{"compound": "HfWCo", "space_group": "Fmmm", "system": "-1.5% biaxial strain in the (100) plane", "method": "DFT (PBEsol)", "density of states within about 0.2 eV of the Fermi level [states/eV per atom]": 0.819, "mean in-plane stress, positive in tension [GPa]": -6.456}
{"compound": "MgGa₂P₂", "space_group": "R3̄m", "method": "DFT-LDA", "density of states within about 0.2 eV of the Fermi level [states/eV per atom]": 0.074}
{"compound": "TaWS2Se2", "space_group": "P-6m2", "method": "LDA+SOC", "density of states within about 0.2 eV of the Fermi level [states/eV per atom]": 0.416}
{"compound": "PtMoSe₄", "space_group": "P3̄m1", "method": "DFT (PBE)", "remark": "doubtful: the average over energy may be far from the value at the Fermi level itself, and can even change the other way", "density of states within about 0.2 eV of the Fermi level [states/eV per atom]": 0.248}
{"compound": "ordered Ta₀.₂Nb₀.₈N", "space_group": "P6̄m2", "system": "+1.5% biaxial strain in the (0001) plane", "method": "revTPSS", "density of states within about 0.2 eV of the Fermi level [states/eV per atom]": 0.101}
{"compound": "PtCu₃Sn₄", "space_group": "P2/m", "system": "-2% biaxial strain in the (010) plane", "method": "vdW-DF-cx", "remark": "doubtful", "density of states within about 0.2 eV of the Fermi level [states/eV per atom]": 0.345}
{"compound": "zinc blende tantalum(IV) carbide", "method": "DFT (PBE)", "density of states within about 0.2 eV of the Fermi level [states/eV per atom]": 0.365, "mean Fermi velocity [10⁵ m/s]": 6.839, "shear modulus (Hill average) [GPa]": 80.24, "Young's modulus (Hill average) [GPa]": 215.0, "elastic constant C11 [GPa]": 321.8, "elastic constant C12 [GPa]": 174.5, "lab value": "TaC (B1, Fm-3m): shear modulus = 220 GPa (300 K); TaC (Fm-3m): Young's modulus = 560 GPa"}
{"compound": "AlB₄N₃Sb₂", "space_group": "Cm", "method": "DFT (PBE)", "density of states within about 0.2 eV of the Fermi level [states/eV per atom]": 0.228}
{"compound": "HfPt₅", "space_group": "F4̄3m", "system": "at 10 GPa", "method": "DFT-LDA", "density of states within about 0.2 eV of the Fermi level [states/eV per atom]": 0.529}
{"compound": "WCoCu", "space_group": "P3₁12", "method": "BLYP", "density of states within about 0.2 eV of the Fermi level [states/eV per atom]": 1.033}
{"compound": "Hf₃TiAl₂C₂", "space_group": "P3m1", "system": "+1.5% biaxial strain in the (10-10) plane, other dimensions held", "method": "vdW-DF-C09", "density of states within about 0.2 eV of the Fermi level [states/eV per atom]": 0.321}
{"compound": "CuPF₄", "space_group": "Cmmm", "system": "at 12 GPa", "method": "PBE+D4", "density of states within about 0.2 eV of the Fermi level [states/eV per atom]": 0.438, "spin polarisation near the Fermi level [%]": -67.69, "largest spin moment on one atom [μB]": 0.223}
{"compound": "V₃B₂", "space_group": "P4/mbm", "method": "r2SCAN meta-GGA", "density of states within about 0.2 eV of the Fermi level [states/eV per atom]": 0.331}
{"compound": "CoPtSi₂", "space_group": "Pmc2₁", "method": "WC", "density of states within about 0.2 eV of the Fermi level [states/eV per atom]": 0.228}
{"compound": "NiAgIn", "space_group": "P6₃/mmc", "method": "DFT (PBEsol)", "density of states within about 0.2 eV of the Fermi level [states/eV per atom]": 0.537}
{"compound": "EuGe2-type calcium disilicide", "space_group": "P3̄m1", "system": "-2.25% biaxial strain in the (11-20) plane", "method": "WC", "density of states within about 0.2 eV of the Fermi level [states/eV per atom]": 0.217, "mean Fermi velocity [10⁵ m/s]": 6.429}